Relaxed structures from a DFT study of SiBr3N(CH3)2 adsorbed on Si-terminated ZrSi2(021) (axes c < a < b)

They can include metastable forms and reference structures, such as a clean host or a free molecule. Learned potentials proposed many of the starting structures, and made any amorphous part.

A slab (Br3C2H6NSi37Zr18), relaxed in rev-vdW-DF2 with the first 30 atoms held:
67
Lattice="9.9472 0 0 -3.7619 9.2084 0 0 0 27.5" pbc="T T F"
Si 2.498 0.55 6
Si 4.559 3.619 6
Si 6.621 6.689 6
Si 7.399 1.712 6.352
Si -0.487 4.781 6.352
Si 1.575 7.851 6.352
Zr 9.669 0.187 7.045
Zr 1.783 3.256 7.045
Zr 3.845 6.326 7.045
Zr 4.782 1.242 7.301
Zr 6.844 4.311 7.301
Zr -1.041 7.381 7.301
Si -0.833 2.787 7.993
Si 1.229 5.856 7.993
Si 3.291 8.926 7.993
Si 2.007 0.879 8.345
Si 4.068 3.949 8.345
Si 6.13 7.018 8.345
Si 5.917 2.707 9.291
Si -1.969 5.777 9.291
Si 0.093 8.846 9.291
Si 8.756 0.8 9.642
Si 0.871 3.869 9.642
Si 2.932 6.939 9.642
Zr 3.141 2.345 10.335
Zr 5.202 5.414 10.335
Zr -2.683 8.484 10.335
Zr 6.14 0.33 10.591
Zr 8.202 3.4 10.591
Zr 0.316 6.469 10.591
Si 0.513 1.884 11.29
Si 2.574 4.952 11.289
Si 4.639 8.02 11.278
Si 5.401 3.056 11.661
Si -2.483 6.122 11.66
Si -0.425 9.191 11.661
Si 7.234 1.826 12.594
Si -0.648 4.889 12.578
Si 1.407 7.96 12.594
Si 2.258 2.938 13.016
Si 4.324 6.005 13.008
Si -3.562 9.072 13.008
Zr 4.561 1.391 13.628
Zr 6.63 4.457 13.637
Zr -1.257 7.524 13.637
Zr -0.394 2.497 13.906
Zr 1.662 5.559 13.905
Zr 3.733 8.628 13.867
Si 1.833 0.987 14.51
Si 3.902 4.069 14.512
Si 5.939 7.146 14.541
Si 7.007 1.954 14.927
Si -0.873 5.04 14.93
Si 1.202 8.121 14.927
H 6.583 5.244 17.114
H -2.043 7.239 17.122
Br -0.11 2.348 17.574
Br 1.892 5.365 17.589
H 7.263 3.691 17.665
N -1.343 5.338 17.687
H -0.348 7.215 17.672
C 7.256 4.773 17.85
C -1.347 6.8 17.856
Si -0.001 4.445 18.307
H 6.859 4.966 18.863
H -1.679 7.086 18.87
Br 0.032 4.413 20.54

A slab (Br3C2H6NSi37Zr18), relaxed in rev-vdW-DF2 with the first 30 atoms held:
67
Lattice="9.9472 0 0 -3.7619 9.2084 0 0 0 27.5" pbc="T T F"
Si 2.498 0.55 6
Si 4.559 3.619 6
Si 6.621 6.689 6
Si 7.399 1.712 6.352
Si -0.487 4.781 6.352
Si 1.575 7.851 6.352
Zr 9.669 0.187 7.045
Zr 1.783 3.256 7.045
Zr 3.845 6.326 7.045
Zr 4.782 1.242 7.301
Zr 6.844 4.311 7.301
Zr -1.041 7.381 7.301
Si -0.833 2.787 7.993
Si 1.229 5.856 7.993
Si 3.291 8.926 7.993
Si 2.007 0.879 8.345
Si 4.068 3.949 8.345
Si 6.13 7.018 8.345
Si 5.917 2.707 9.291
Si -1.969 5.777 9.291
Si 0.093 8.846 9.291
Si 8.756 0.8 9.642
Si 0.871 3.869 9.642
Si 2.932 6.939 9.642
Zr 3.141 2.345 10.335
Zr 5.202 5.414 10.335
Zr -2.683 8.484 10.335
Zr 6.14 0.33 10.591
Zr 8.202 3.4 10.591
Zr 0.316 6.469 10.591
Si 0.514 1.882 11.274
Si 2.578 4.95 11.276
Si 4.637 8.021 11.274
Si 5.392 3.06 11.676
Si -2.495 6.124 11.672
Si -0.427 9.202 11.672
Si 7.221 1.831 12.581
Si -0.662 4.9 12.594
Si 1.399 7.969 12.594
Si 2.259 2.926 13.006
Si 4.331 6.011 13.007
Si -3.563 9.075 12.993
Zr -1.263 7.53 13.645
Zr 4.57 1.392 13.671
Zr 6.625 4.452 13.671
Zr -0.398 2.49 13.859
Zr 1.674 5.557 13.862
Zr 3.73 8.635 13.859
Si 1.798 0.994 14.532
Si 3.87 4.082 14.516
Si 5.946 7.169 14.532
Si 7.056 1.943 14.939
Si -0.846 5.035 14.931
Si 1.204 8.088 14.932
H -0.607 1.888 17.167
H 4.248 9.088 17.174
Br 4.103 1.74 17.59
Br 6.113 4.765 17.584
N 7.329 1.778 17.77
H -1.28 3.427 17.769
H 2.569 9.112 17.777
C 7.335 0.319 17.931
C 8.676 2.34 17.925
Si 5.975 2.678 18.34
H 7.699 0.027 18.932
H -0.857 2.121 18.926
Br 5.881 2.745 20.571

A slab (Br3C2H6NSi37Zr18), relaxed in rev-vdW-DF2 with the first 30 atoms held:
67
Lattice="9.9472 0 0 -3.7619 9.2084 0 0 0 27.5" pbc="T T F"
Si 2.498 0.55 6
Si 4.559 3.619 6
Si 6.621 6.689 6
Si 7.399 1.712 6.352
Si -0.487 4.781 6.352
Si 1.575 7.851 6.352
Zr 9.669 0.187 7.045
Zr 1.783 3.256 7.045
Zr 3.845 6.326 7.045
Zr 4.782 1.242 7.301
Zr 6.844 4.311 7.301
Zr -1.041 7.381 7.301
Si -0.833 2.787 7.993
Si 1.229 5.856 7.993
Si 3.291 8.926 7.993
Si 2.007 0.879 8.345
Si 4.068 3.949 8.345
Si 6.13 7.018 8.345
Si 5.917 2.707 9.291
Si -1.969 5.777 9.291
Si 0.093 8.846 9.291
Si 8.756 0.8 9.642
Si 0.871 3.869 9.642
Si 2.932 6.939 9.642
Zr 3.141 2.345 10.335
Zr 5.202 5.414 10.335
Zr -2.683 8.484 10.335
Zr 6.14 0.33 10.591
Zr 8.202 3.4 10.591
Zr 0.316 6.469 10.591
Si 0.516 1.879 11.278
Si 2.575 4.954 11.285
Si 4.639 8.02 11.279
Si 5.397 3.056 11.662
Si -2.486 6.133 11.67
Si -0.43 9.191 11.671
Si 7.228 1.828 12.59
Si -0.655 4.894 12.584
Si 1.403 7.965 12.585
Si 2.264 2.939 13.003
Si 4.32 6.003 13.007
Si -3.552 9.065 13.02
Zr 4.563 1.39 13.639
Zr 6.623 4.461 13.635
Zr -1.248 7.523 13.672
Zr -0.389 2.484 13.864
Zr 1.663 5.569 13.896
Zr 3.73 8.631 13.86
Si 1.827 1.023 14.54
Si 3.88 4.069 14.531
Si 5.926 7.134 14.543
Si 7.032 1.972 14.924
Si -0.87 5.005 14.915
Si 1.23 8.114 14.942
H 4.927 1.457 17.135
H 6.956 0.198 17.294
H 3.371 0.755 17.642
Br -1.656 7.376 17.614
Br 1.449 5.456 17.834
N 1.29 8.675 17.802
C 4.442 0.801 17.878
H 3.19 7.731 17.897
C 2.741 8.723 18.032
Si 0.414 7.331 18.43
H 4.575 1.252 18.879
H 2.979 9.095 19.045
Br 0.28 7.37 20.659

A slab (Br3C2H6NSi37Zr18), relaxed in rev-vdW-DF2 with the first 30 atoms held:
67
Lattice="9.9472 0 0 -3.7619 9.2084 0 0 0 27.5" pbc="T T F"
Si 2.498 0.55 6
Si 4.559 3.619 6
Si 6.621 6.689 6
Si 7.399 1.712 6.352
Si -0.487 4.781 6.352
Si 1.575 7.851 6.352
Zr 9.669 0.187 7.045
Zr 1.783 3.256 7.045
Zr 3.845 6.326 7.045
Zr 4.782 1.242 7.301
Zr 6.844 4.311 7.301
Zr -1.041 7.381 7.301
Si -0.833 2.787 7.993
Si 1.229 5.856 7.993
Si 3.291 8.926 7.993
Si 2.007 0.879 8.345
Si 4.068 3.949 8.345
Si 6.13 7.018 8.345
Si 5.917 2.707 9.291
Si -1.969 5.777 9.291
Si 0.093 8.846 9.291
Si 8.756 0.8 9.642
Si 0.871 3.869 9.642
Si 2.932 6.939 9.642
Zr 3.141 2.345 10.335
Zr 5.202 5.414 10.335
Zr -2.683 8.484 10.335
Zr 6.14 0.33 10.591
Zr 8.202 3.4 10.591
Zr 0.316 6.469 10.591
Si 0.511 1.886 11.3
Si 2.579 4.953 11.277
Si 4.638 8.016 11.278
Si 5.407 3.058 11.663
Si -2.485 6.117 11.662
Si -0.424 9.193 11.657
Si 7.245 1.823 12.585
Si -0.651 4.884 12.585
Si 1.405 7.966 12.587
Si 2.26 2.943 13.015
Si 4.335 5.996 13.021
Si -3.571 9.072 13.005
Zr 4.562 1.392 13.625
Zr -1.261 7.528 13.629
Zr 6.641 4.451 13.656
Zr 1.671 5.566 13.856
Zr 3.73 8.621 13.866
Zr -0.392 2.497 13.963
Si 1.858 0.964 14.474
Si 5.947 7.152 14.55
Si 3.875 4.074 14.553
Si 6.994 1.939 14.912
Si -0.843 5.065 14.927
Si 1.202 8.113 14.921
Br 0.041 2.213 17.091
H 1.191 6.347 17.261
H -1.018 7.282 17.382
H 1.494 4.661 17.741
N -0.526 5.305 17.89
Br 6.681 3.594 18.048
C 0.916 5.563 17.986
H -2.393 6.309 17.958
C -1.326 6.514 18.111
Si -1.073 3.746 18.345
H 1.198 5.906 18.998
H -1.176 6.918 19.129
Br -0.598 3.236 20.472
